Calculated properties

- HfO2 (Pca21), vacancy of Hf next to interstitial H: HSE06 (remark: the host may rearrange around v_Hf–H_i(+2); a lower state of v_Hf–H_i(+2) may be missing; shallow levels aren't counted) highest charge state in which the defect is stable 2 e